Simulation summary

crystal; space group; case; method; result
zinc-blende CoO; F-43m; gap: HSE06, wavelength: 589, thickness: 500; an independent-particle absorption spectrum (r²SCAN+U, shifted to HSE06's gap); "calculated blueshift of the optical absorption onset from the electronic band gap 0.92 eV; spread of the absorption onset energy E_onset between polarisations 0.63 eV; absorption coefficient at 589 nm 0.00 per μm; theoretical maximum solar cell efficiency for a film 500 nm thick 4.7 %"
Lu3GaO6; Cmc21; gap: HSE06, wavelength: 589, thickness: 500; an independent-particle absorption spectrum (r²SCAN, shifted to HSE06's gap); "calculated blueshift of the optical absorption onset from the electronic band gap 0.26 eV; spread of the absorption onset energy E_onset between polarisations 0.23 eV; absorption coefficient at 589 nm 0.00 per μm; theoretical maximum solar cell efficiency for a film 500 nm thick 0.0 %; n(589 nm) 1.97; Δn at 589 nm 0.036"